In the lab, ZnS (phase not stated) shows an ionisation energy of 7.6 eV. According to WC, wurtzite ZnS(10-10) (P63mc, no. 186) (thickness t = 6.6 Å) has a valence band maximum below the vacuum level of 5.88 eV.

According to PBE+D3(BJ), BeZn3S3Se(11-20) (P3m1, no. 156) (thickness t = 9.4 Å) has a valence band maximum below the vacuum level of 5.77 eV.

According to DFT-r2SCAN, a (110) film of Ge2N2O (thickness ≈ 9 Å, As substituted for the outermost N) has a valence band maximum below the vacuum level of 5.64 eV.

According to HSE06@PBE, a sheet of W2MoS4Se2 (Cm, no. 8) (1L nanosheet) has a valence band maximum below the vacuum level of 5.70 eV.

At the rev-vdW-DF2 level, a sheet of SnGeSeTe (Pmc21, no. 26) (1L nanosheet) (remark: doubtful) shows a valence band maximum below the vacuum level of 4.36 eV.

At the DFT-PBE level, Si(001) (C2/m, no. 12) (20.4-Å-thick slab passivated with hydrogen) shows a valence band maximum below the vacuum level of 4.56 eV.

According to DFT (LDA), wurtzite MgTe(11-20) (P63mc, no. 186) (thickness t = 9.2 Å) has a valence band maximum below the vacuum level of 6.16 eV.

According to PBE0@PBE, a sheet of hafnium zirconium selenide (HfZrSe4) (C2/m, no. 12) (1L nanosheet) has a valence band maximum below the vacuum level of 6.26 eV.

According to DFT (LDA), Hf2N2O(001) (C2/c, no. 15) (thickness t = 9.6 Å) has a valence band maximum below the vacuum level of 2.98 eV.

At the DFT-r2SCAN level, CsCl-type RbBr(110) (Pm-3m, no. 221) (thickness t = 17.3 Å) shows a valence band maximum below the vacuum level of 5.51 eV.

At the PBE+D3(BJ) level, a sheet of Ga2Te2ClI (P2/m, no. 10) (4 ML) shows a valence band maximum below the vacuum level of 5.63 eV.

Experiment gives NaCl (Fm-3m) an ionisation energy of 9 eV. According to DFT-PBE, the (110) surface of rock-salt NaCl (Fm-3m) (9.9 Å film) has a valence band maximum below the vacuum level of 6.20 eV.